DFT results

Task: estimate the r²SCAN and HSE06 result for GdY$_{15}$O$_{24}$ (gadolinium yttrium oxide) (C2, monoclinic) (remark: signs depend on the cell's orientation).
Answer: e$_{14}$ 0.00 C/m², e$_{16}$ 0.01 C/m², e$_{21}$ 0.02 C/m², e$_{22}$ 0.02 C/m², e$_{23}$ 0.01 C/m² and e$_{25}$ 0.00 C/m²

Task: estimate the r²SCAN+rVV10 and r²SCAN result for C$_{6}$H$_{16}$Cl$_{2}$N$_{2}$O$_{3}$ (P2$_{1}$, monoclinic) (remark: signs depend on the cell's orientation).
Answer: e$_{34}$ 0.02 C/m² and e$_{36}$ 0.02 C/m²